First-principles data

hydrogenated a-SiCN containing 21 atom % H (Si46N32C26H28 supercell), one H2 molecule, activated complex at the bottleneck of one simulation box, ring composition Si6C3N3, nearest atom of the unperturbed glass 1.46 Å from the center, minimum guest–host separation r(H···H) = 1.81 Å
functional: r2SCAN+rVV10
remark: the glass is a bond-switching model; for the intact gas, which may also react with the glass
harmonic vibrational frequency of the guest's highest mode with the glass atoms frozen: 4310 1/cm
2nd highest harmonic frequency of the guest (host atoms fixed): 1130 1/cm
ω_harm of the guest (3rd highest mode, fixed host): 670 1/cm
4th highest harmonic vibrational wavenumber of the guest in the rigid glass: 580 1/cm
5th highest harmonic vibrational wavenumber of the guest in the rigid glass: 420 1/cm

amorphous SiO2 (low density), one CO2 molecule, at one cell's bottleneck, in a ring of 12 Si and 12 O atoms, centred 2.91 Å from the nearest atom of the undisturbed glass, closest contact O to O 2.93 Å, at the transition state
functional: r2SCAN+rVV10
remark: the glass is a bond-switching model; one of the path's saddles is unconfirmed, so the barrier may be too low; the top is approximate, as no saddle converged
7th highest harmonic vibrational wavenumber of the guest in the rigid glass: 60 1/cm
8th highest harmonic vibrational wavenumber of the guest in the rigid glass: 50 1/cm

hydrogenated amorphous silicon carbonitride (SiCN:H) with 39% H (modelled as Si36N22C28H54), one N2 molecule, at one cell's bottleneck, in a ring of 13 Si, 10 C and 3 N atoms, centred 1.78 Å from the nearest atom of the undisturbed glass, closest contact N to H 2.28 Å, at the transition state
functional: r2SCAN+rVV10
remark: the glass is a bond-switching model
harmonic vibrational frequency of the guest's highest mode with the glass atoms frozen: 2490 1/cm
2nd highest harmonic frequency of the guest (host atoms fixed): 210 1/cm
ω_harm of the guest (3rd highest mode, fixed host): 190 1/cm
4th highest harmonic vibrational wavenumber of the guest in the rigid glass: 150 1/cm
5th highest harmonic vibrational wavenumber of the guest in the rigid glass: 130 1/cm

amorphous SiBCN with 8% H (modelled as Si28B24N54C8H10), one CO molecule, at one cell's lowest site, centred 2.71 Å from the nearest atom of the undisturbed glass, closest contact C to H 2.39 Å, at rest
functional: r2SCAN+rVV10
remark: the glass is a bond-switching model; for the intact gas, which may also react with the glass
harmonic vibrational frequency of the guest's highest mode with the glass atoms frozen: 2130 1/cm
2nd highest harmonic frequency of the guest (host atoms fixed): 220 1/cm
ω_harm of the guest (3rd highest mode, fixed host): 160 1/cm
4th highest harmonic vibrational wavenumber of the guest in the rigid glass: 130 1/cm
5th highest harmonic vibrational wavenumber of the guest in the rigid glass: 100 1/cm
6th highest harmonic vibrational wavenumber of the guest in the rigid glass: 80 1/cm

amorphous Al2SiO5, one N2 molecule, at one cell's lowest site, centred 2.48 Å from the nearest atom of the undisturbed glass, closest contact N to O 2.48 Å, at rest
functional: r2SCAN+rVV10
remark: a learned potential made the glass
harmonic vibrational frequency of the guest's highest mode with the glass atoms frozen: 2460 1/cm
2nd highest harmonic frequency of the guest (host atoms fixed): 320 1/cm
ω_harm of the guest (3rd highest mode, fixed host): 280 1/cm
4th highest harmonic vibrational wavenumber of the guest in the rigid glass: 210 1/cm
5th highest harmonic vibrational wavenumber of the guest in the rigid glass: 180 1/cm
6th highest harmonic vibrational wavenumber of the guest in the rigid glass: 100 1/cm

non-crystalline SiOCN with 11 atom % H (represented by Si40O40N18C10H14), one N2 molecule, at rest in the deepest energy well of a single cell, centered 2.78 Å from the closest atom of the undisturbed matrix, with a closest contact of 2.70 Å between N and H
functional: r2SCAN+rVV10
remark: the glass is a bond-switching model; for the intact gas, which may also react with the glass
harmonic vibrational frequency of the guest's highest mode with the glass atoms frozen: 2490 1/cm
2nd highest harmonic frequency of the guest (host atoms fixed): 120 1/cm
ω_harm of the guest (3rd highest mode, fixed host): 110 1/cm
4th highest harmonic vibrational wavenumber of the guest in the rigid glass: 90 1/cm
5th highest harmonic vibrational wavenumber of the guest in the rigid glass: 60 1/cm
6th highest harmonic vibrational wavenumber of the guest in the rigid glass: 30 1/cm

amorphous SiC:H with a hydrogen content of 42 at.% (simulation cell Si40C44H60), one CO molecule, at one cell's bottleneck, in a ring of 12 Si and 12 C atoms, centred 1.31 Å from the nearest atom of the undisturbed glass, closest contact C to H 2.06 Å, at the transition state
functional: r2SCAN+rVV10
remark: the glass is a bond-switching model; for the intact gas, which may also react with the glass
harmonic vibrational frequency of the guest's highest mode with the glass atoms frozen: 2060 1/cm
2nd highest harmonic frequency of the guest (host atoms fixed): 320 1/cm
ω_harm of the guest (3rd highest mode, fixed host): 250 1/cm
4th highest harmonic vibrational wavenumber of the guest in the rigid glass: 220 1/cm
5th highest harmonic vibrational wavenumber of the guest in the rigid glass: 210 1/cm

amorphous Si42C10O64 cell representing H-free SiOC with 9 at.% C, one Kr atom, saddle-point configuration at one model cell's migration bottleneck, inside a ring containing 12 Si, 1 C and 11 O, centre 2.78 Å from the nearest atom of the guest-free glass, minimum guest–host distance 2.90 Å (Kr–O)
functional: r2SCAN+rVV10
remark: the glass is a bond-switching model
harmonic vibrational frequency of the guest's highest mode with the glass atoms frozen: 110 1/cm
2nd highest harmonic frequency of the guest (host atoms fixed): 60 1/cm

hydrogenated amorphous silicon, with 10% H (modelled as H12Si108), one NH3 molecule, at one cell's lowest site, centred 2.73 Å from the nearest atom of the undisturbed glass, closest contact H to H 1.85 Å, at rest
functional: r2SCAN+rVV10
remark: a learned potential made the glass; bonds of the glass change
harmonic vibrational frequency of the guest's highest mode with the glass atoms frozen: 3390 1/cm
2nd highest harmonic frequency of the guest (host atoms fixed): 3360 1/cm
ω_harm of the guest (3rd highest mode, fixed host): 3270 1/cm
4th highest harmonic vibrational wavenumber of the guest in the rigid glass: 1580 1/cm
5th highest harmonic vibrational wavenumber of the guest in the rigid glass: 1560 1/cm
6th highest harmonic vibrational wavenumber of the guest in the rigid glass: 1320 1/cm

phosphosilicate glass with one P to eight Si (modelled as Si32P4O74), one H2O molecule, at one cell's lowest site, centred 2.42 Å from the nearest atom of the undisturbed glass, closest contact H to O 1.67 Å, at rest
functional: r2SCAN+rVV10
remark: the glass is a bond-switching model
7th highest harmonic vibrational wavenumber of the guest in the rigid glass: 270 1/cm
8th highest harmonic vibrational wavenumber of the guest in the rigid glass: 150 1/cm
9th highest harmonic vibrational wavenumber of the guest in the rigid glass: 120 1/cm

Si4O5N2 with an amorphous structure, one triplet O2 molecule, static geometry at the minimum-energy site of one simulation cell, centre 2.67 Å from the closest atom of the guest-free glass, closest contact O···O = 2.77 Å
functional: r2SCAN+rVV10
remark: a learned potential made the glass; the search can miss sites where the gas takes an electron or reacts
harmonic vibrational frequency of the guest's highest mode with the glass atoms frozen: 1630 1/cm
2nd highest harmonic frequency of the guest (host atoms fixed): 170 1/cm
ω_harm of the guest (3rd highest mode, fixed host): 150 1/cm
4th highest harmonic vibrational wavenumber of the guest in the rigid glass: 120 1/cm
5th highest harmonic vibrational wavenumber of the guest in the rigid glass: 100 1/cm
6th highest harmonic vibrational wavenumber of the guest in the rigid glass: 60 1/cm

Ta3N5 with an amorphous structure, one H2O molecule, at rest in the deepest energy well of a single cell, centered 2.05 Å from the closest atom of the undisturbed matrix, with a closest contact of 1.62 Å between H and N
functional: r2SCAN+rVV10
remark: a learned potential made the glass; bonds of the glass change; for the intact gas, which may also react with the glass
harmonic vibrational frequency of the guest's highest mode with the glass atoms frozen: 2660 1/cm
2nd highest harmonic frequency of the guest (host atoms fixed): 2560 1/cm
ω_harm of the guest (3rd highest mode, fixed host): 1540 1/cm
4th highest harmonic vibrational wavenumber of the guest in the rigid glass: 1000 1/cm
5th highest harmonic vibrational wavenumber of the guest in the rigid glass: 920 1/cm
6th highest harmonic vibrational wavenumber of the guest in the rigid glass: 810 1/cm